Calculated properties

## orthorhombic BaSrAl₂Si₂N₆ [Pmc2₁]
HSE results
magnetic moment: 0.00 μB/atom

## monoclinic HfSe₂Cl₂ [C2/m]
r2SCAN+rVV10 results
magnetic moment: 0.00 μB/atom

## monoclinic hafnium zirconate [P2₁/c]
r²SCAN results
ε_inf: 4.91
lowest optical phonon frequency at Γ: 90 1/cm
maximum phonon frequency ω_max at Γ (with NAC): 786 1/cm

## monoclinic Cu₈HfTa₇O₂₄ [P2], (001) surface
r²SCAN results
surface energy per unit area: 0.84 J/m2

## monoclinic aluminium titanate [P2/m]
r²SCAN results
elastic shear modulus: 102 GPa
Young's modulus: 260 GPa
lab value: Al2TiO5 (Cmcm): Young's modulus 17 GPa (ceramic)

## BaCa2H5F [P4/nmm]
r²SCAN results
magnetic moment: 0.00 μB/atom

## orthorhombic Lu₅Co₆Ni₅ [Imm2]
r²SCAN results
maximum atomic magnetic moment μ_max: 1.77 μ_B
magnetic polarization J: 0.40 T
magnitude of the spin polarization at the Fermi level: 45 %
energy by which FM order is favored over the best competing order: 14 meV per magnetic atom

## monoclinic Ag₄FeIr₃(SO₄)₈ [C2/m]
HSE results
calculated band gap: 1.69 eV